Compound, System, Functional, Remark, "Mean adsorption energy per F atom (F taken from gaseous HF minus ½ H2, negative if exothermic) [eV]"
atomic F adsorbed as a layer on the Si-terminated (10-12) face of TaSi2, F areal density 4.9 atoms nm⁻², r²SCAN+rVV10 on rescaled rev-vdW-DF2 geometries, the same calculation in rev-vdW-DF2 missed its lab check on pure metals, -1.37
F/Ru(0001) adlayer, F areal density 5.2 atoms nm⁻², RPBE on rescaled rev-vdW-DF2 geometries, the same calculation in rev-vdW-DF2 missed its lab check on pure metals, -0.14